compound & symmetry & case & functional & Bader charge of Ga (ground state) [e] & change in the Bader charge of Ga (from the perfect crystal) [e] \\
\hline
zinc-blende GaAs & - & silicon substituting for arsenic paired with a vacancy on the arsenic sublattice (Si_As–V_As), charge 0, atom: Ga with 1 Si at 2.34 Å and 2 As at 2.42 Å, 2.3 Å from the defect & DFT-r2SCAN & 0.37 & -0.30 \\
beta-Ga2O3 & C2/m & Te on O's site, charge 0, on the O site with 3 Ga at 1.84 to 1.94 Å, atom: Ga with 3 O at 1.82 to 1.85 Å and 1 Te at 2.43 Å, 2.4 Å from the defect & DFT-r2SCAN & 1.68 & -0.23 \\